NaNiCl3 [R-3]
functional: r²SCAN
largest spin moment on one atom: 1.625 μB

Ba2BeN2 [I4/mmm], -0.75% uniaxial strain along [100]
functional: revTPSS
energy relative to the unstrained cell: 0.317 meV/atom
uniaxial stress, positive in tension: -0.629 GPa

Cu2S [C2/m]
functional: PBEsol+D3(BJ)
calculated band gap: 0.00 eV
experiment: Cu2S (phase not stated): band gap = 1.2 eV (0 K)

LaIrGaN [P4/nmm]
functional: GGA-PBEsol
bulk modulus: 144 GPa

TiNb2Mo3 [Cmm2], +3.6% biaxial strain in the (100) plane, other dimensions held
functional: r²SCAN
density of states within about 0.2 eV of the Fermi level: 1.065 states/eV per atom
energy relative to the unstrained cell: 54.23 meV/atom
mean in-plane stress, positive in tension: 13.23 GPa

ordered In0.5Ga0.5S [Pmn21]
functional: GGA-PBEsol
remark: doubtful: it relaxed to a cell whose proportions differ from the given one's by over 8%
lowest optical phonon at the zone centre (negative if imaginary): 51.72 cm⁻¹
mean electronic relative permittivity: 10.19
mean lattice thermal conductivity at 300 K: 4.723 W/(m K)
mean lattice thermal conductivity at 300 K with a single isotope of each element: 4.752 W/(m K)
long-wavelength refractive index (mean over directions): 3.192

FrAlTe2 [P63/mmc]
functional: HSE
mean electron effective mass: 0.30 m_e

BePb4S5 [R-3m]
functional: r²SCAN
density: 7.036 g/cm³
mean distance to the nearest neighbour: 2.833 Å
lattice constant a: 4.006 Å
lattice constant c: 50.86 Å
mean distance from the Be site to its 6 nearest neighbours: 2.589 Å